According to HSE06, BeGeP2 (I-42d) has a calculated minimum direct band gap of 1.92 eV.